Calculated properties

| Formula | Space group | Functional | Mean distance from Br to its 5 nearest neighbours [Å] |
|---|---|---|---|
| ordered KBr$_{0.75}$Cl$_{0.25}$ | Imm2 | r2SCAN meta-GGA | 3.239 |